Si-I, interstitial Y, charge +1, spin 1, about C3v symmetry, nucleus: Si with 4 Si at 2.33 to 2.50 Å and 1 Y at 2.87 Å, 2.87 Å from the atom with the most spin, mean of 3 alike / PBEsol on HSE06 geometries (remark: the ground state is unsure) / integrated spin magnetization in the atom's Voronoi volume: 0.093 electrons